Compound & System & Method & Remark & log10 of the equilibrium fractional coverage by the intact molecule at 400 °C, ignoring reactions \\
\hline
amorphous SiO$_{2}$ film surface with an areal OH density of 4.1/nm² & MoCl5 adsorbed on a full inhibitor layer of butanoic acid (bound by nPrCOOH + OH* → C4H7O2* + H2O; 3.4 per nm²), less one molecule per cell,, 10 Pa gas pressure, 1.45 nm² cell & transition-state theory on rev-vdW-DF2//r²SCAN+rVV10 & not checked against measurements; one patch of a glass that a learned potential made; the slab has a lower form; with estimated vibrations & -6.4 \\